Calculated properties

Task: estimate the G0W0@ωB97X-D3(BJ)//ωB97X-D3(BJ) result for gaseous InCl(NH3) (name: amminechloroindium) (remark: not checked against measurements).
Answer: ionisation energy of occupied level 8, counted from the highest, degenerate levels grouped 24.2 eV and ionisation energy of occupied level 9, counted from the highest, degenerate levels grouped 28.4 eV

Task: estimate the G0W0@ωB97X-D3(BJ)//ωB97X-D3(BJ) result for gaseous SnH(vinyl) (name: hydrido(vinyl)tin) (remark: not checked against measurements).
Answer: ionisation energy of occupied level 8, counted from the highest, degenerate levels grouped 24.1 eV